DFT results

Calculations on H loss from cyclo[CH₂CH₂CH₂CH₂CH₂CH₂]* to the surface, giving cyclo[CH₂CH₂CH₂CH₂CH₂CH]* + H*, on Ru(0001) with optB88-vdW//rev-vdW-DF2 (remark: not checked against measurements) yield a reaction energy (each species adsorbed separately) of 0.06 eV.
With rev-vdW-DF2, we obtain for the reaction C₂H₅* + O* → C₂H₄* + OH* on the Ni(111) surface (remark: not checked against measurements) a reaction energy (each species adsorbed separately) of -0.13 eV.
With ωB97M-V//r²SCAN+rVV10, we obtain for the reaction O-H* + BuCN → O-(BuCN·H)* (BuCN = pentanenitrile) on amorphous Al2O3 with 7.2 OH per nm² (1.11 nm² cell) (remark: not checked against measurements; one patch of a glass that a learned potential made; the slab has a lower form) a reaction energy (from the separated reactants to the adsorbed products) of -0.59 eV.
Calculations on hydrogen transfer from adsorbed NH₃ to the Si-terminated (10-11) surface of hexagonal MoSi₂ to form adsorbed NH₂ with r²SCAN+rVV10//rev-vdW-DF2 (remark: not checked against measurements) yield a reaction energy (each species adsorbed separately) of -0.86 eV.
With r²SCAN+rVV10//rev-vdW-DF2, we obtain for CH₂C(O)CHCHCHCH(ads) → CHCHCHCHC(CH)O(ads) + H(ads) on the Ir(211) surface (remark: not checked against measurements) a reaction energy (each species adsorbed separately) of -0.45 eV.
With RPBE//rev-vdW-DF2, we obtain for the elementary step SiFCH₃* → SiCH₃* + F* on the Si-terminated (011) surface of IrSi (axes b < a < c) (remark: not checked against measurements) a reaction energy (each species adsorbed separately) of -0.14 eV.
With RPBE//r²SCAN+rVV10, we obtain for the reaction N-H* + TiCl4 → N-TiCl3* + HCl (first ligand exchange) on AlN(10-10) passivated with NH₂ on Al and H on N, one on each top-layer atom (0.93 nm² simulation cell) (remark: not checked against measurements; other bonds change too) a reaction energy (from the separated reactants to the separated products) of 0.47 eV, a reaction energy (from the separated reactants to the adsorbed products, before desorption) of -0.30 eV and a desorption energy of the gaseous product of 0.77 eV.
Calculations on Si₃H₈* → SiH₃SiH₂* + SiH₃* on Si-terminated Mo₃Si(110) with rev-vdW-DF2 (remark: not checked against measurements; an adsorbate has partly split) yield a reaction energy (each species adsorbed separately) of -1.11 eV.
Calculations on the reaction Ga-O + H2 → Ga-H + H-O of one molecule with one Ga-O bond in InGaZnO₄ in the amorphous state (at one 2.13 Å bond picked for a low transition state, with the attacked Ga bonded to 5 O, and the leaving O to 2 Zn, 1 In and 1 Ga at angles of 93°, 121° and 129° to the bond) with r²SCAN on r²SCAN+rVV10 geometries (remark: the same calculation in r2SCAN+rVV10 missed its lab check on reaction energies; a learned potential made the glass; the search is unsure in glasses with a metal; reducing the cations instead may be far more favourable) yield a reaction energy (from the free gas and the empty glass, negative if favourable) of 0.82 eV.
Calculations on the reaction OH* + BuPO3H2 → O2P(OH)Bu* + H2O (BuPO3H2 = butylphosphonic acid) on O-terminated TiN(111) with 1 ML O on the sites of the next N layer and H on 1/3 of the O atoms (0.93 nm² periodic slab model) with optB88-vdW//r²SCAN+rVV10 (remark: not checked against measurements) yield a reaction energy (from the separated reactants to the separated products) of -0.61 eV.
Calculations on the reaction Ti(N(CH3)2)(Cp)* → Ti(N(CH3)2)* + (Cp)* on Si/Ti-terminated C54-TiSi2(131) (axes a < b < c) with RPBE//rev-vdW-DF2 (remark: this method puts whole depositions too far uphill) yield a reaction energy (each species adsorbed separately) of 0.93 eV.
Calculations on the reaction Mo((CH3)3CNH)(NH)* → Mo((CH3)3CNH2)N* on Mo/N-terminated β-Mo2N(001) with rev-vdW-DF2 (remark: this method puts whole depositions too far uphill) yield a reaction energy (each species adsorbed separately) of 0.77 eV.
With rev-vdW-DF2, we obtain for CH₃CHNHCH₃* -> CH₃CNHCH₃* + H* on δ-Ni₂Si(100) with Ni termination, in the b < a < c setting (remark: not checked against measurements) a reaction energy (each species adsorbed separately) of 0.31 eV.
Calculations on H atom transfer from adsorbed CH₃CHCH to the Si-terminated TaSi₂(10-12) surface, leaving CH₃CCH* with r²SCAN+rVV10//rev-vdW-DF2 (remark: not checked against measurements) yield a reaction energy (each species adsorbed separately) of -0.12 eV.
Calculations on the Ta(NH₂)F₄*-to-Ta(HF)(NH)F₃* step on an ε-TaN(10-11) slab terminated by N atoms with optB88-vdW//rev-vdW-DF2 (remark: this method puts whole depositions too far uphill) yield a reaction energy (each species adsorbed separately) of 0.83 eV.
With r²SCAN+rVV10//rev-vdW-DF2, we obtain for the reaction H2* + F* → HF* + H* on Al-terminated γ-TiAl(110) (remark: not checked against measurements; the slab's lower magnetic state isn't used) a reaction energy (each species adsorbed separately) of 0.63 eV.